Q: What does DFT-r2SCAN give for a Ga atom (bonded to 5 O; 2.62 Å from the defect) at interstitial H (charge +1; as a hydroxyl; nearest metals Zn at 2.2 Å, In at 2.5 Å, In at 2.6 Å, Ga at 2.6 Å and In at 2.7 Å) in amorphous InGaZnO4 (remark: not checked against measurements; a learned potential made the glass; without the cell's charged background, about 0.2 eV higher per unit of positive charge; with the core hole its sign may differ)?
A: The initial-state Ga 1s core-level shift (CLS) from the mean Ga binding energy in the defect-free film is 0.07 eV and the defect-induced initial-state shift in the Ga 1s binding energy of the same atom is 0.50 eV.